Computed values

CuScO2 (dopant: Mg, doping density: 10^17.5/cm³, growth: 475 °C at anion share 0.55 and Cu share 1) | VASP (PBEsol with hybrid band edges) | acceptor level measured from the valence-band edge: 0.256 eV
Co2 Fe1 Ni1 (Fm-3m) | r2SCAN | ρ_calc: 8.70 g/cc | E_hull (compound itself excluded from the hull): 99 meV atom⁻¹ | cohesive energy per atom: 4.72 eV atom⁻¹ | DOS(EF): 0.68 per eV per atom
As1 Cu1 Mg1 (F-43m) | r2SCAN | net magnetic moment μ: 0.00 μB per atom
BaZnSi (P4/nmm) | PBE | formation energy: -0.36 eV atom⁻¹
Ge, doped with 10^17.5 cm⁻³ Ga, grown at 720 °C | VASP (PBEsol with hybrid band edges) | log10 p (cm^-3): 17.50 | log₁₀(solubility/cm⁻³): 20.51 | dopant supersaturation: -1.12 eV
PbHgTh2N2 (P4mm) | r2SCAN | formation energy: -1.33 eV atom⁻¹
Cl2 Nb1 O1 (100) surface (C2/m) | r2SCAN+rVV10 | γ_surf: 0.12 J m-2
In2 Se32 Sm15 Tl15 (R-3m), spin-paired calculation | r2SCAN+rVV10 | ρ_calc: 7.09 g/cc
Au2 Nb1 (11-21) surface (P6/mmm) | r2SCAN | electron work function: 4.25 eV
antiperovskite La3InC (100) surface | r2SCAN (remark: on the La2C side of (100), nearest to La) | r²SCAN co-adsorption energy of adjacent H2 fragments: -0.92 eV
B4O5S (P1) | r2SCAN+rVV10 | formation energy: -2.19 eV atom⁻¹
ScTaN2 (P63/mmc) | r2SCAN | ρ_calc: 9.83 g/cc | cohesive energy per atom: 7.26 eV atom⁻¹
AlSb on −2%-strained GaSb (cation first) | VASP (LAK) (remark: positive if it keeps its carrier in the second material) | VBM offset: 0.459 eV | conduction band edge discontinuity at the interface: 0.118 eV
Ge1 Ni1 Pr1 (P4/nmm) | r2SCAN | ρ_calc: 7.43 g/cc | DOS(EF): 0.814 per eV per atom
Al1 F3 (P6/mmm) | HSE06 | calculated bandgap: 10.14 eV [observed: Al1 F3 (R-3c): band gap 11.0 eV (approximate value)]
B1 C1 Gd1 (P-6m2) | PBE | net magnetic moment μ: 0.00 μB per atom